PBE predicts that P incorporated on the Te sublattice (next to 6 Sn) in cubic Sn3PbTe4 [Pm-3m] (1/16 substitution) has a lattice constant a of 6.401 Å, a mean distance from the doped site to its 6 nearest neighbours of 2.939 Å and a change in volume per atom of -2.591 %.